First-principles data

alpha-quartz SiO2 (space group P3221), Nb-for-Si substitution (Nb_Si), charge 0, spin 1/2, about C2 symmetry, nucleus: Si with 4 O at 1.60 to 1.62 Å, 3.22 Å from the atom with the most spin, mean of 2 alike
functional: HSE06
net unpaired spin inside the atomic Voronoi polyhedron: 0.002 electrons
PAW-sphere s spin population of the atom: 0.002 electrons
spin-up minus spin-down p occupation in the atom's PAW sphere: 0.002 electrons

monoclinic HfO2 (space group P21/c), Si–N complex (Si_Hf–N_O), charge +2, spin 1/2, on the O site with 3 Hf at a mean 2.08 Å, about C1 symmetry, nucleus: Si with 4 O at 1.71 to 1.78 Å and 1 N at 1.82 Å, part of the defect, 1.82 Å from the atom with the most spin
functional: HSE06
net unpaired spin inside the atomic Voronoi polyhedron: -0.003 electrons
PAW-sphere s spin population of the atom: -0.003 electrons
spin-up minus spin-down p occupation in the atom's PAW sphere: -0.005 electrons
d-orbital spin population in the atom's PAW sphere: 0.002 electrons

beta-Si3N4 (space group P63/m), Fe on Si's site, charge -1, spin 5/2, about Cs symmetry, nucleus: Fe with 4 N at 1.89 to 1.90 Å, part of the defect and with the most spin
functional: r²SCAN on HSE06 geometries
net unpaired spin inside the atomic Voronoi polyhedron: 3.964 electrons

diamond cubic Si, vacancy–In complex (V_Si–In_Si), charge -2, spin 1/2, about C2h symmetry, nucleus: Si with 4 Si at 2.36 to 2.38 Å, 3.94 Å from the atom with the most spin, mean of 4 alike
functional: DD-PBE0 on HSE06 geometries
net unpaired spin inside the atomic Voronoi polyhedron: 0.010 electrons

4H-SiC, F–B complex (F_i–B_C), 4H polytype, charge +1, spin 1/2, on the quasi-cubic site of C, about Cs symmetry, nucleus: Si with 3 C at 1.87 to 1.90 Å and 1 B at 1.92 Å, 1.92 Å from the atom with the most spin, mean of 2 alike
functional: HSE06
net unpaired spin inside the atomic Voronoi polyhedron: 0.017 electrons
PAW-sphere s spin population of the atom: -0.002 electrons
spin-up minus spin-down p occupation in the atom's PAW sphere: 0.004 electrons
d-orbital spin population in the atom's PAW sphere: 0.007 electrons

orthorhombic Si2N2O (space group Cmc21), vacancy–vacancy complex (V_O–V_O), charge -1, spin 1/2, about Cs symmetry, nucleus: Si with 3 N at 1.76 to 1.83 Å and 1 Si at 2.44 Å, with the most spin, mean of 2 alike
functional: DD-PBE0 on HSE06 geometries
net unpaired spin inside the atomic Voronoi polyhedron: 0.171 electrons

cubic diamond (C), substitutional As atom (As_C), charge 0, spin 1/2, about C3v symmetry, nucleus: C with 4 C at 1.54 to 1.56 Å, 2.96 Å from the atom with the most spin, mean of 3 alike
functional: r²SCAN on HSE06 geometries
remark: the cell is far too small for this state
net unpaired spin inside the atomic Voronoi polyhedron: 0.012 electrons